First-principles data

With r²SCAN, we obtain for Mn3Fe13 in Amm2 a net magnetization of 2.21 T and an electron spin polarisation at εF of -47 %. Calculations on Bi2MnTe4 in R-3m with HSE06 yield an electron effective mass along the lightest direction of 0.28 m₀, an electron effective mass along the heaviest direction of 0.63 m₀, a density of states effective mass for electrons of 0.92 m₀, an effective conduction band density of states (300 K) of 2.2e+19 cm^-3, a mh of 0.50 m₀ and a hole effective mass along the lightest direction of 0.46 m₀.